First-principles data

According to PBE, the (010) facet of Cd₃Zn₂Se₄Te (space group Cm) (6.5 Å thick film) has an electron affinity of 4.02 eV.
According to r2SCAN, the (001) facet of alpha-magnesium hydride (space group P4₂/mnm) (9.0 Å thick film) has an electron affinity of 1.66 eV.
At the PW91 level, the (112̄0) facet of In₂GaPAs₂ (space group P3m1) (8.3 Å thick film) shows an electron affinity of 3.96 eV.
According to LDA, a two-dimensional (2D) nanosheet of ordered W₀.₅Mo₀.₅S₂ (space group C2/m) (1 monolayer) has an electron affinity of 4.27 eV.
At the HSE03 level, a two-dimensional (2D) nanosheet of GST124 (remark: doubtful) shows an electron affinity of 4.67 eV.
According to HSE06@PBE, the (010) facet of Li₃AuS₂ (space group Ibam) (16.9 Å thick film) has an electron affinity of 1.82 eV.
At the PBEsol level, the (11-20) surface of Tl2TiF6 (space group P-3m1) (8.8 Å film) shows an electron affinity of 3.99 eV.
According to PBEsol, the (100) facet of In₂BAlN₄ (space group I4̄) (11.4 Å thick film) has an electron affinity of 4.71 eV.
At the PBE+D3(BJ) level, the (010) surface of In3PAsSb (space group Imm2) (8.9 Å film) shows an electron affinity of 4.05 eV.
According to PBE+D2, a two-dimensional (2D) nanosheet of bulk Janus 3R-MoSSe (2 layers thick) (remark: doubtful) has an electron affinity of 4.89 eV.
At the PBEsol level, the (111) facet of cesium hexaiodostannate double perovskite (7.0 Å thick film) shows an electron affinity of 5.13 eV.
At the r2SCAN level, a sheet of WSSe (space group P-3m1) (2 layers) shows an electron affinity of 3.44 eV.
According to HSE06@PBE, the (100) facet of ordered Sn₀.₅Si₀.₅O₂ (space group P4̄2₁m) (9.1 Å thick film) has an electron affinity of 5.19 eV.
According to HSEsol, the (111) facet of diamond cubic silicon (space group Fd3̄m) (film thickness: 18.9 Å, termination: H) has an electron affinity of 3.70 eV.
At the HSE06 level, the (110) facet of C-type lutetium pyrosilicate (15.9 Å thick film) shows an electron affinity of 2.04 eV.
According to PBE, the (100) facet of ordered Sn₀.₅Ge₀.₅O₂ (space group P4̄2₁m) (6.9 Å thick film) has an electron affinity of 6.04 eV.